DFT results

- tetragonal SrAg$_{3}$In$_{4}$ in P4/mmm: r²SCAN interband ε2 (3 eV) 7.8, interband ε2 (5 eV) 2.8
- orthorhombic Sr$_{2}$Ag$_{5}$Zn$_{4}$ in Fmmm: r²SCAN elastic constant (C11) 91.3 GPa, elastic constant (C12) 42.4 GPa, elastic constant (C13) 60.7 GPa, elastic constant (C22) 69.6 GPa, elastic constant (C23) 48.9 GPa, elastic constant (C33) 96.1 GPa
- C4H11ClSi in Pna21: r2SCAN+rVV10 elastic constant (C44) 2.3 GPa, elastic constant (C55) 4.1 GPa, elastic constant (C66) 4.0 GPa
- K4Mg2SnGe in Amm2: r²SCAN formation energy -0.20 eV per atom
- hexagonal BaCu$_{3}$Zn$_{2}$ in P6/mmm: r²SCAN wavelength (dip in reflectance) 480 nm, reflectance (dip in reflectance) 42 %
- hexagonal CoZn$_{5}$ in P$\bar{6}$2m: r2SCAN + SOC orbital moments (spins along c, Co) 0.089 μB, orbital moments (spins along a, Co) 0.102 μB
- hexagonal Ba$_{7}$H$_{12}$Br$_{2}$ in P$\bar{6}$: r2SCAN shifted to the HSE06 gap refractive index at long wavelengths 1.92, electronic permittivity 3.70, refractive index at 589 nm 1.98, birefringence at long wavelengths 0.018, birefringence at 589 nm 0.025, Abbe number 21
- Ba6Sr3Zn in P21/m: r²SCAN net magnetic moment 0.00 μB per atom
- orthorhombic Zr$_{4}$AlC$_{2}$ in Cmcm: r²SCAN electrons per atom (filled shells, Zr 4d) 2.9, band centre from the Fermi level (filled shells, Zr 4d) -2.13 eV, electrons per atom (filled shells, Al 3p) 2.4, band centre from the Fermi level (filled shells, Al 3p) -1.80 eV, electrons per atom (filled shells, C 2p) 3.3, band centre from the Fermi level (filled shells, C 2p) -2.79 eV
- trigonal RbCaYCl$_{6}$ in P$\bar{3}$1c: r2SCAN+rVV10 energy above hull 25 meV/atom, cohesive energy 4.36 eV/atom, density 2.44 g/cm³
- orthorhombic Rh$_{3}$Pt$_{4}$ in Immm: r²SCAN elastic constant (C44) 125 GPa, elastic constant (C55) 77.2 GPa, elastic constant (C66) 126 GPa
- monoclinic Fe$_{7}$Ti$_{3}$O$_{15}$ in Cc: r2SCAN+U net magnetic moment 0.00 μB per atom